Calculated properties

GGA-PBEsol gives ZnCaOTe (P6_3mc) a lowest q = 0 optical phonon frequency ν_opt (minus sign if imaginary) of 41.56 cm^-1, a direction-averaged optical dielectric constant of 6.622, a mean phonon thermal conductivity κ_ph at a temperature of 300 K of 4.028 W/(m·K), a κ_lat ⊥ c at 300 K of 4.687 W/(m·K), a c-axis lattice thermal conductivity at 300 K of 2.708 W/(m·K) and a Tr(κ_L)/3 at 300 K with zero isotopic mass variance of 4.106 W/(m·K).
HSE predicts that cubic BAs ([110]–[001] shear strain: +2.25%) has a theoretical bandgap energy of 1.75 eV. In the lab, unstrained BAs (F-43m) shows a band gap of 1.8 eV (approximate value).
GGA-PBEsol gives TiNaKF6 (P312) a static relative permittivity of 5.8.
vdW-DF-C09 gives Hf3CN2 (I4/mmm) (remark: doubtful: it includes the strain energy of another functional's geometry) an E_f of -1.89 eV atom⁻¹.